DFT results

SevenNet-0+D3(BJ) (machine-learned potential) run on LaY2LuO6 (P3m1) finished: G_VRH = 37.66 GPa, E_VRH = 103.7 GPa, elastic stiffness constant C11 = 218.3 GPa, elastic stiffness constant C12 = 147.1 GPa, elastic stiffness constant C13 = 102.4 GPa, elastic stiffness constant C33 = 163.2 GPa
PET-MAD-S 1.6 (machine-learned potential) run on ordered In0.125Ga0.125Al0.75N (Pm) finished: G_VRH = 112.7 GPa, E_VRH = 282.4 GPa
PBEsol run on Ca2AsBr (P-6m2) finished: V/N = 32.2 A^3/atom
HSE06@PBE run on B1 barium selenide finished: calculated E_gap = 2.73 eV; vs expt.: band gap = 3.7 eV